Within harmonic transition-state theory on rev-vdW-DF2, BH3* → BH2* + H* on Mo(110) precovered with 6.2 I/nm² (surface cell area 1.12 nm²) (remark: this method missed its lab check on clean surfaces' barriers; any barrier to entering the layer is left out) is found to have a log10 of the probability of reaction per impinging gas molecule at 300 °C, provided the layer does not block it of 0.0.

the reaction Ru(tmm)(CO)3* → Ru(CH2C(CH)CH2)(CO)3* + H* on Ru(10-15) precovered with 11.8 H per nm² (1.69 nm² cell, tmm: trimethylenemethane) was studied in harmonic transition-state theory on r2SCAN+rVV10//rev-vdW-DF2 (remark: the same calculation in rev-vdW-DF2 missed its lab check on clean surfaces' barriers; may be too fast, as any rise to the separated fragments isn't counted), where its log10 of the probability of reaction per impinging gas molecule at 300 °C, provided the layer does not block it equals 0.0.